According to DFT (PBEsol), GaPdLi₂ [F4̄3m, no. 216] has a crystal density of 5.81 g/cm³ and a total density of states (TDOS) at E_F of 0.36 per eV per atom.
According to DFT (r2SCAN), Sc₃GeB [Pm3̄m, no. 221] has a crystal density of 3.82 g/cm³, an E_hull (compound itself excluded from the hull) of 171 meV/atom, an energy of cohesion of 5.02 eV atom⁻¹ and a total density of states (TDOS) at E_F of 0.22 per eV per atom.
According to DFT (r2SCAN), Pt₂ThGe₂ [P4/nmm, no. 129] has a crystal density of 13.38 g/cm³, an E_hull (compound itself excluded from the hull) of -59 meV/atom, an energy of cohesion of 6.00 eV atom⁻¹ and a total density of states (TDOS) at E_F of 0.34 per eV per atom.
According to DFT (r2SCAN), Zn₄TaHf [P6̄m2, no. 187] has a crystal density of 11.21 g/cm³, an E_hull (compound itself excluded from the hull) of 26 meV/atom, an energy of cohesion of 3.57 eV atom⁻¹ and a total density of states (TDOS) at E_F of 0.47 per eV per atom.
According to DFT (r2SCAN), AlB [P6₃/mmc, no. 194] has a crystal density of 2.98 g/cm³, an E_hull (compound itself excluded from the hull) of 61 meV/atom, an energy of cohesion of 4.88 eV atom⁻¹ and a total density of states (TDOS) at E_F of 0.19 per eV per atom.
According to DFT (r2SCAN), Rh2FeGa [Fm-3m] has a crystal density of 10.25 g/cm³, an energy of cohesion of 5.14 eV atom⁻¹ and a total density of states (TDOS) at E_F of 0.979 per eV per atom.
According to DFT (r2SCAN), CoBaP₂ [Cmcm, no. 63] has a crystal density of 4.85 g/cm³, an E_hull (compound itself excluded from the hull) of 97 meV/atom, an energy of cohesion of 4.21 eV atom⁻¹ and a total density of states (TDOS) at E_F of 0.06 per eV per atom.
At the DFT (r2SCAN) level, SrS₃ [P4bm, no. 100] shows a crystal density of 3.34 g/cm³ and an E_hull (compound itself excluded from the hull) of 81 meV/atom.
At the r2SCAN+rVV10 level, AlTeBr [P6₃mc, no. 186] shows a crystal density of 4.00 g/cm³, an E_hull (compound itself excluded from the hull) of -19 meV/atom and an energy of cohesion of 3.44 eV atom⁻¹.
According to r2SCAN+rVV10, SnTiS₂ [R3̄m, no. 166] has a crystal density of 4.58 g/cm³, an E_hull (compound itself excluded from the hull) of 31 meV/atom, an energy of cohesion of 4.78 eV atom⁻¹ and a total density of states (TDOS) at E_F of 0.56 per eV per atom.
Experiment gives NbS3 (P-1) a density of 4.143 g/cm³ (distorted ZrSe3 type). According to r2SCAN+rVV10, triclinic NbS₃ has a crystal density of 4.08 g/cm³, an E_hull (compound itself excluded from the hull) of 27 meV/atom and an energy of cohesion of 4.95 eV atom⁻¹.
At the DFT (PBEsol) level, LuSbTe [P4/nmm, no. 129] shows a crystal density of 9.00 g/cm³ and a total density of states (TDOS) at E_F of 0.22 per eV per atom.
According to DFT (r2SCAN), PdLi₂As [Fm3̄m, no. 225] has a crystal density of 5.96 g/cm³, an energy of cohesion of 3.06 eV atom⁻¹ and a total density of states (TDOS) at E_F of 0.314 per eV per atom.
Experimentally, LiCl (Fm-3m) has a cohesive energy of 689.66 kJ/mol (298 K). Experimentally, LiCl (rock-salt, Fm-3m) has a density of 2.07 g/cm³. At the DFT (r2SCAN) level, LiCl [F-43m] shows a crystal density of 1.72 g/cm³, an E_hull (compound itself excluded from the hull) of 6 meV/atom and an energy of cohesion of 3.50 eV atom⁻¹.
According to DFT (r2SCAN), Pt₂PdLi₃ [P3̄m1, no. 164] has a crystal density of 10.52 g/cm³, an E_hull (compound itself excluded from the hull) of 8 meV/atom, an energy of cohesion of 3.92 eV atom⁻¹ and a total density of states (TDOS) at E_F of 0.29 per eV per atom.
In experiments on TiOF (rutile, P42/mnm), the density is 4.22 g/cm³ (X-ray density, X-ray cell). At the r2SCAN+rVV10 level, TiOF [P2₁/c, no. 14] shows a crystal density of 4.03 g/cm³, an E_hull (compound itself excluded from the hull) of 23 meV/atom, an energy of cohesion of 6.29 eV atom⁻¹ and a total density of states (TDOS) at E_F of 0.33 per eV per atom.
At the DFT-LDA level, YP₂O₆F [I2₁2₁2₁, no. 24] shows a crystal density of 3.36 g/cm³.
At the DFT (r2SCAN) level, Bi₂PbLi [P4/mmm, no. 123] shows a crystal density of 9.13 g/cm³, an E_hull (compound itself excluded from the hull) of 88 meV/atom, an energy of cohesion of 2.37 eV atom⁻¹ and a total density of states (TDOS) at E_F of 0.41 per eV per atom.
According to r2SCAN+rVV10, WPd₂Cs₂S₄ [C222, no. 21] has a crystal density of 5.81 g/cm³ and an energy of cohesion of 4.39 eV atom⁻¹.
At the r2SCAN+rVV10 level, In₃SbSe₂ [P3m1, no. 156] shows a crystal density of 5.54 g/cm³, an E_hull (compound itself excluded from the hull) of 82 meV/atom, an energy of cohesion of 3.11 eV atom⁻¹ and a total density of states (TDOS) at E_F of 0.05 per eV per atom.
At the DFT (PBEsol) level, SnZn₄KAs₂ [R3̄m, no. 166] shows a crystal density of 5.30 g/cm³ and a total density of states (TDOS) at E_F of 0.13 per eV per atom.
At the DFT (r2SCAN) level, Bi₂Ba₃KH [Imm2, no. 44] shows a crystal density of 5.48 g/cm³ and an energy of cohesion of 2.95 eV atom⁻¹.
In the lab, Bi2Se3 (R-3m) shows a cohesive energy of 2.62 eV per atom (heats of formation). In the lab, Bi2Se3 (tetradymite, R-3m) shows a density of 7.51 g/cm³. At the DFT (r2SCAN) level, Bi₂Se₃ [C2/m, no. 12] shows a crystal density of 6.79 g/cm³, an E_hull (compound itself excluded from the hull) of -72 meV/atom and an energy of cohesion of 2.86 eV atom⁻¹.
At the r2SCAN+U level, CoLi₃F₅ [P1̄, no. 2] shows a crystal density of 3.28 g/cm³ and an E_hull (compound itself excluded from the hull) of 40 meV/atom.
At the DFT (r2SCAN) level, VThB₄ [Cmmm, no. 65] shows a crystal density of 8.19 g/cm³, an E_hull (compound itself excluded from the hull) of 0 meV/atom, an energy of cohesion of 6.61 eV atom⁻¹ and a total density of states (TDOS) at E_F of 0.09 per eV per atom.
According to DFT (r2SCAN), SnTiBa₂O₆ [Fm3̄m, no. 225] has a crystal density of 6.66 g/cm³, an E_hull (compound itself excluded from the hull) of -2 meV/atom and an energy of cohesion of 5.84 eV atom⁻¹.
At the DFT (r2SCAN) level, Sn₃Tl₄O₈ [P3̄m1, no. 164] shows a crystal density of 6.87 g/cm³, an E_hull (compound itself excluded from the hull) of 19 meV/atom and an energy of cohesion of 4.11 eV atom⁻¹.
According to DFT (r2SCAN), Cs2ZrSCl4 [P4mm] has a crystal density of 3.13 g/cm³, an E_hull (compound itself excluded from the hull) of 12 meV/atom and an energy of cohesion of 4.10 eV atom⁻¹.
According to DFT (PBE), KNaSe3 [Cmc21] has a crystal density of 3.38 g/cm³, an E_hull (compound itself excluded from the hull) of 16 meV/atom and an energy of cohesion of 2.69 eV atom⁻¹.
According to DFT (r2SCAN), Au₅Na₃K₂H₁₅ [Fmmm, no. 69] has a crystal density of 6.02 g/cm³, an E_hull (compound itself excluded from the hull) of 37 meV/atom and an energy of cohesion of 2.45 eV atom⁻¹.
At the DFT (r2SCAN) level, RbCsF₂ [Fm3̄m, no. 225] shows a crystal density of 4.90 g/cm³, an E_hull (compound itself excluded from the hull) of 75 meV/atom and an energy of cohesion of 3.58 eV atom⁻¹.
Measurements on MgIn2S4 (spinel, Fd-3m) find a density of 4.132 g/cm³ (X-ray density). According to r2SCAN+rVV10, MgIn2S4 [P-3m1] has a crystal density of 3.83 g/cm³, an E_hull (compound itself excluded from the hull) of 37 meV/atom and an energy of cohesion of 3.79 eV atom⁻¹.